With RPBE//r2SCAN+rVV10, we obtain for the etch reaction LiF(s) + CH3SH(g) → Li(SCH3)(g) + HF(g) of LiF (bulk) in Fm-3m (remark: only r2SCAN+rVV10 has a lab check's verdict) an overall reaction energy per atom removed of 3.14 eV. Calculations on the reaction Ge* + 4 Hacac(g) → Ge vacancy holding 4 H + Ge(acac)4(g) at a top Ge atom (originally bonded to 5 O) on bare rutile GeO2(110) (1.43 nm² cell) with rev-vdW-DF2//r2SCAN+rVV10 (remark: r2SCAN+rVV10 missed its lab check on which materials etch; sensitive to the slab's thickness) yield an overall reaction energy per atom removed of -0.63 eV. Calculations on the reaction Zr* + 4 F* + 3 Zn(C2H5)2(g) → Zr vacancy + ZrF(C2H5)3(g) + 3 ZnF(C2H5)(g) at a top Zr atom (originally bonded to 6 F) on β-phase ZrF4(-111) (1.80 nm² cell) with ωB97M-V//r2SCAN+rVV10 (remark: r2SCAN+rVV10 missed its lab check on which materials etch) yield an overall reaction energy per atom removed of 6.48 eV. With r2SCAN+rVV10, we obtain for the reaction Sn* + 4 F* + 3 SiBr4(g) → Sn vacancy + SnFBr3(g) + 3 SiFBr3(g) at a top Sn atom (originally bonded to 5 O and 1 F) on fluorinated rutile SnO2(110), with 9.3 F per nm² (1.29 nm² cell) (remark: this method missed its lab check on which materials etch; sensitive to the slab's thickness) an overall reaction energy per atom removed of 2.63 eV. Calculations on the reaction Cd* + 2 F* + 2 NH3(g) → Cd vacancy + CdF2(NH3)2(g) at a top Cd atom (originally bonded to 7 F) on CdF2 (111) (1.50 nm² cell) with HSE06-D3(BJ)//r2SCAN+rVV10 (remark: not checked against measurements) yield an overall reaction energy per atom removed of 2.71 eV. With r2SCAN+rVV10, we obtain for the etch reaction SnF4(s) + 3 HCOOH(g) → SnF(HCOO)3(g) + 3 HF(g) of SnF4 (bulk) in I4/mmm an overall reaction energy per atom removed of 1.51 eV. Calculations on the etch reaction CrF3(s) + 2 HNMe2(g) → CrF(NMe2)2(g) + 2 HF(g) of bulk CrF3 in R-3c with ωB97M-V//r2SCAN+rVV10 (remark: only r2SCAN+rVV10 has a lab check's verdict) yield an overall reaction energy per atom removed of 4.79 eV. Calculations on the reaction Zr* + 4 F* + 3 SiI4(g) → Zr vacancy + ZrFI3(g) + 3 SiFI3(g) at a top Zr atom (originally bonded to 6 F) on ZrF4 in the amorphous phase (1.39 nm² cell) with r2SCAN+rVV10 (remark: this method missed its lab check on which materials etch; one site of one small amorphous model) yield an overall reaction energy per atom removed of 2.14 eV. With RPBE//r2SCAN+rVV10, we obtain for the reaction Co* + 2 Cl* + 2 N2H4(g) → CoCl2(N2H4)2(g) at the added Co atom (originally bonded to 4 Cl) on CoCl2(10-14) with one added CoCl2 unit (1.49 nm² cell) (remark: not checked against measurements; another spin state is close in energy; its electronic state is in doubt) an overall reaction energy per atom removed of -1.39 eV. With r2SCAN+rVV10, we obtain for the reaction Hf* + 4 F* + H2O(g) → Hf vacancy + HfF3(OH)(g) + HF(g) at a top Hf atom (originally bonded to 6 F; already out on the surface, 6.3 Å from its lattice site) on fluorinated monoclinic HfO2(-111), with 18.3 F per nm² (in a rebuilt form of the surface, 1.31 nm² cell) (remark: this method missed its lab check on which materials etch; the surface has many rebuilt forms, and lower ones may exist; the surface is metastable, as it has a lower form) an overall reaction energy per atom removed of 3.09 eV. Calculations on the reaction Ga* + 3 F* + CO(g) → Ga vacancy + GaF3(CO)(g) at a top Ga atom (originally bonded to 5 F) on GaF3(01-12) at its fivefold site (2.01 nm² cell) with RPBE//r2SCAN+rVV10 (remark: not checked against measurements) yield an overall reaction energy per atom removed of 1.94 eV. With r2SCAN+rVV10, we obtain for the reaction Zn* + 2 F* + N2H4(g) → Zn vacancy + ZnF2(N2H4)(g) at a top Zn atom (originally bonded to 5 F) on ZnF2 (110) (1.65 nm² cell) (remark: not checked against measurements) an overall reaction energy per atom removed of 2.92 eV. With RPBE//r2SCAN+rVV10, we obtain for the reaction Mg* + 2 F* + 2 HCl(g) → Mg vacancy + MgCl2(g) + 2 HF(g) at a top Mg atom (originally bonded to 3 O and 3 F) on fluorinated MgO(111), with 13.1 F per nm² (1.22 nm² cell) (remark: r2SCAN+rVV10 missed its lab check on which materials etch) an overall reaction energy per atom removed of 4.75 eV. Calculations on the etch reaction 1/2 Y2O3(s) + 3 HCl(g) + 2 THF(g) → YCl3(THF)2(g) + 1.5 H2O(g) of bulk Y2O3 in Ia-3 with HSE06-D3(BJ)//r2SCAN+rVV10 (remark: only r2SCAN+rVV10 has a lab check's verdict) yield an overall reaction energy per atom removed of -1.48 eV. With RPBE//r2SCAN+rVV10, we obtain for the reaction Pb* + 2 F* + CO(g) → Pb vacancy + PbF2(CO)(g) at a top Pb atom (originally bonded to 7 F) on β-phase PbF2(111) (1.35 nm² cell) (remark: not checked against measurements; the vacancy's form may be peculiar to r2SCAN+rVV10) an overall reaction energy per atom removed of 2.88 eV. With r2SCAN+rVV10, we obtain for the reaction Ca* + 2 F* + HNMe2(g) → Ca vacancy + CaF(NMe2)(g) + HF(g) at a top Ca atom (originally bonded to 7 F) on CaF2 (111) (1.52 nm² cell) (remark: this method missed its lab check on which materials etch) an overall reaction energy per atom removed of 8.21 eV. Calculations on the reaction Sc* + 3 F* + 2 NH3(g) → Sc vacancy + ScF3(NH3)2(g) at a top Sc atom (originally bonded to 6 F) on ScF3(100) surface at a six-coordinate site (1.62 nm² cell) with r2SCAN+rVV10 (remark: not checked against measurements; includes a rearrangement of the surface; the vacancy's form may be peculiar to r2SCAN+rVV10) yield an overall reaction energy per atom removed of 1.98 eV. Calculations on the etch reaction LaCl3(s) + 2 THF(g) → LaCl3(THF)2(g) of LaCl3 (bulk) in P63/m with r2SCAN+rVV10 yield an overall reaction energy per atom removed of 1.07 eV. Calculations on the etch reaction MgF2(s) + iPrOH(g) → MgF(OiPr)(g) + HF(g) of bulk MgF2 in P42/mnm with ωB97M-V//r2SCAN+rVV10 (remark: only r2SCAN+rVV10 has a lab check's verdict) yield an overall reaction energy per atom removed of 4.82 eV. With r2SCAN+rVV10, we obtain for the reaction Sr* + 2 F* + 2 HNMe2(g) → Sr vacancy + Sr(NMe2)2(g) + 2 HF(g) at a top Sr atom (originally bonded to 7 F) on SrF2(111) (1.29 nm² cell) (remark: this method missed its lab check on which materials etch) an overall reaction energy per atom removed of 10.18 eV. With rev-vdW-DF2//r2SCAN+rVV10, we obtain for the reaction Al* + 3 F* + HBr(g) → Al vacancy + AlF2Br(g) + HF(g) at a top Al atom (originally bonded to 5 F) on (11-20) facet of α-AlF3 (1.39 nm² cell) (remark: r2SCAN+rVV10 missed its lab check on which materials etch) an overall reaction energy per atom removed of 3.77 eV. Calculations on the reaction Ga* + 3 HCl(g) + THF(g) → Ga vacancy holding 3 H + GaCl3(THF)(g) at a top Ga atom (originally bonded to 3 O) on bare β-Ga2O3(010) (1.37 nm² cell) with rev-vdW-DF2//r2SCAN+rVV10 (remark: not checked against measurements; the surface is metastable, as it has a lower form) yield an overall reaction energy per atom removed of -4.81 eV. Calculations on the etch reaction LaF3(s) + CF3COOH(g) → LaF2(CF3COO)(g) + HF(g) of LaF3 (bulk) in P-3c1 with rev-vdW-DF2//r2SCAN+rVV10 (remark: only r2SCAN+rVV10 has a lab check's verdict) yield an overall reaction energy per atom removed of 3.72 eV. Calculations on the reaction Mn* + 2 Cl* + C2H6(g) → Mn vacancy + MnCl(C2H5)(g) + HCl(g) at a top Mn atom (originally bonded to 5 Cl) on MnCl2(10-14) (1.58 nm² cell) with r2SCAN+rVV10 (remark: this method missed its lab check on which materials etch) yield an overall reaction energy per atom removed of 5.02 eV. With rev-vdW-DF2//r2SCAN+rVV10, we obtain for the etch reaction YF3(s) + CO(g) → YF3(CO)(g) of YF3 (bulk) in Pnma (remark: only r2SCAN+rVV10 has a lab check's verdict) an overall reaction energy per atom removed of 3.60 eV. With ωB97M-V//r2SCAN+rVV10, we obtain for the reaction Hf* + 4 F* + 4 Zn(C2H5)2(g) → Hf vacancy + Hf(C2H5)4(g) + 4 ZnF(C2H5)(g) at a top Hf atom (originally bonded to 6 F) on HfF4 in the amorphous phase (1.39 nm² cell) (remark: r2SCAN+rVV10 missed its lab check on which materials etch; one site of one small amorphous model) an overall reaction energy per atom removed of 7.95 eV. With HSE06-D3(BJ)//r2SCAN+rVV10, we obtain for the reaction Ni* + 2 F* + H(Me2amd)(g) → Ni vacancy + NiF(Me2amd)(g) + HF(g) (Me2amd = N,N'-dimethylacetamidinate) at a top Ni atom (originally bonded to 5 F) on NiF2 (110) (1.20 nm² cell) (remark: r2SCAN+rVV10 missed its lab check on which materials etch) an overall reaction energy per atom removed of 4.73 eV. Calculations on the reaction Cu* + 2 HCl(g) + PMe3(g) → Cu vacancy holding 2 H + CuCl2(PMe3)(g) at a top Cu atom (originally bonded to 3 O) on clean CuO(111) slab (1.39 nm² cell) with rev-vdW-DF2//r2SCAN+rVV10 (remark: not checked against measurements; another spin state is close in energy; its electronic state is in doubt; r2SCAN+rVV10 distorts this crystal's cell) yield an overall reaction energy per atom removed of -1.94 eV. Calculations on the etch reaction MgCl2(s) + Hdmae(g) → MgCl(dmae)(g) + HCl(g) (dmae = 2-dimethylaminoethoxide) of bulk MgCl2 in R-3m with rev-vdW-DF2//r2SCAN+rVV10 (remark: only r2SCAN+rVV10 has a lab check's verdict) yield an overall reaction energy per atom removed of 2.40 eV. With rev-vdW-DF2//r2SCAN+rVV10, we obtain for the reaction Fe* + 2 Cl* + en(g) → Fe vacancy + FeCl2(en)(g) (en = ethylenediamine) at a top Fe atom (originally bonded to 5 Cl) on FeCl2(10-14) (1.50 nm² cell) (remark: not checked against measurements; includes a rearrangement of the surface; its electronic state is in doubt; the vacancy's form may be peculiar to r2SCAN+rVV10) an overall reaction energy per atom removed of -0.42 eV. With ωB97M-V//r2SCAN+rVV10, we obtain for the reaction Fe* + 3 F* + 2 HCl(g) → Fe vacancy + FeFCl2(g) + 2 HF(g) at a top Fe atom (originally bonded to 5 F) on FeF3(01-12) at its fivefold site (1.33 nm² cell) (remark: r2SCAN+rVV10 missed its lab check on which materials etch) an overall reaction energy per atom removed of 4.35 eV. Calculations on the reaction Ti* + 4 F* + HCOOH(g) → Ti vacancy + TiF3(HCOO)(g) + HF(g) at a top Ti atom (originally bonded to 4 O and 2 F) on anatase TiO2(101) fluorinated to 10.3 F per nm² (1.16 nm² cell) with ωB97M-V//r2SCAN+rVV10 (remark: r2SCAN+rVV10 missed its lab check on which materials etch) yield an overall reaction energy per atom removed of 4.00 eV.